Calculations on TiFeSi [Pnma] with r2SCAN meta-GGA yield a Curie temperature TC of 673 K, a magnetic transition temperature from mean-field theory (MFT) of 1000 K, a Curie-Weiss temperature θCW of 1000 K and a magnon energy bandwidth of 420 meV.